Computed values

α-cristobalite SiO₂(101) at a hydroxyl coverage of 4.9 nm⁻² (one OH per silanol Si), reaction O-SiH2(OH)* + H2O → O-SiH(OH)2* + H2 (co-reactant's ligand exchange; following O-H* + SiH2(NEt2)2 → O-SiH2(NEt2)* + HNEt2 and then O-SiH2(NEt2)* + H2O → O-SiH2(OH)* + HNEt2; the grafted Si is bonded to one O of the surface), periodic cell with a 1.63 nm² cross section | transition-state theory on RPBE//r2SCAN+rVV10 (remark: r2SCAN+rVV10 missed its lab check on barriers; a higher saddle may lie on the way) | log10(k/s⁻¹) from the adsorbed state at 300 °C: -2.6 | log10(k/s⁻¹) from the adsorbed state at 400 °C: -0.7
Ge(111), with one H on each top Ge atom, etch step (*Ge)SiHF2 → *GeH + SiF2(g) (SiF2 leaving), 1.25 nm² cell | transition-state theory on HSE06-D3(BJ)//r2SCAN+rVV10 with a CCSD(T) cluster correction (remark: r2SCAN+rVV10 missed its lab check on barriers) | lg(k/s⁻¹) for surmounting the energy barrier at 25 °C: -30.7 | lg(k/s⁻¹) for surmounting the energy barrier at 250 °C: -11.9 | lg(k/s⁻¹) for surmounting the energy barrier at 600 °C: -1.9
Si(001)-(2×1), bare except at the reaction site, reaction SiH2Cl* → SiH2* + Cl* (decomposition of an adsorbed fragment; the group's Cl moves to a surface Si atom that is three or more bonds from its site, and its Si atom bonds to a surface Si atom that is two bonds from its site) at the two atoms of one dimer (Si-SiH2Cl and Si-Cl), 2.36 nm² slab cell | transition-state theory on r2SCAN+rVV10 (remark: this method missed its lab check on barriers; a state with two lone dangling bonds may have a lower, spin-polarized form; the reference surface relaxed to a lower form) | decadic logarithm of the kinetic constant for passing over the barrier, k in s⁻¹, at 400 °C: 7.6
β-Si₃N₄(0001) (NH₂: 6.0/nm², NH: 6.0/nm²), reaction N-H* + GeH4 → N-GeH3* + H2 (first ligand exchange), periodic cell with a 1.50 nm² cross section | transition-state theory on HSE06-D3(BJ)//r2SCAN+rVV10 (remark: r2SCAN+rVV10 missed its lab check on barriers) | log10(k/s⁻¹) from the adsorbed state at 300 °C: -4.2 | log10(k/s⁻¹) from the adsorbed state at 400 °C: -1.9